{"formula": "Ba3Zn8Al3", "sg": "Immm", "xc": "DFT (r2SCAN)", "width of hyperbolic range [eV]": 0.00, "mean interband ε2 from 800 to 2500 nm": 40}
{"formula": "LiFe2Cl6", "sg": "C2", "xc": "r²SCAN+U+rVV10 shifted to the HSE06 gap", "refractive index at long wavelengths": 1.87, "electronic permittivity": 3.50, "refractive index at 589 nm": 1.99, "birefringence at long wavelengths": 0.048, "birefringence at 589 nm": 0.092, "onset of direct absorption at 1 per μm [eV]": 1.96}
{"formula": "CaCu9Zn2", "sg": "I4_1/amd", "xc": "DFT (r2SCAN)", "interband ε2 (3 eV)": 8.0, "interband ε2 (5 eV)": 4.1}
{"formula": "Ti2VZnN", "sg": "P4/mmm", "xc": "DFT (r2SCAN)", "absorption of a small sphere in water (400 to 700 nm) [μm²/μm³]": 13, "absorption of a small sphere in water (700 to 1350 nm) [μm²/μm³]": 3.4}
{"formula": "Y2Pd4Al3", "sg": "Cmce", "xc": "DFT (r2SCAN)", "reflectance (450 nm) [%]": 43, "reflectance (550 nm) [%]": 55, "reflectance (633 nm) [%]": 59, "reflectance (650 nm) [%]": 60}
{"formula": "Sc8RhCu2", "sg": "C2/m", "xc": "DFT (r2SCAN)", "electrons per atom (filled shells, Sc 3d)": 1.9, "band centre from the Fermi level (filled shells, Sc 3d) [eV]": -1.41, "electrons per atom (filled shells, Rh 4d)": 8.4, "band centre from the Fermi level (filled shells, Rh 4d) [eV]": -3.03, "electrons per atom (filled shells, Cu 3d)": 9.6, "band centre from the Fermi level (filled shells, Cu 3d) [eV]": -3.54}
{"formula": "YZrNi2", "sg": "P2_1/m", "xc": "DFT (r2SCAN)", "reflectance (450 nm) [%]": 53, "reflectance (550 nm) [%]": 54, "reflectance (633 nm) [%]": 55, "reflectance (650 nm) [%]": 55}
{"formula": "Tl2GeS3", "sg": "P-1", "xc": "r²SCAN with spin–orbit coupling", "valence spin splitting [meV]": 0.00, "valence spin splitting coefficient α [eV Å]": 0.00, "conduction spin splitting [meV]": 0.00, "conduction spin splitting coefficient α [eV Å]": 0.00}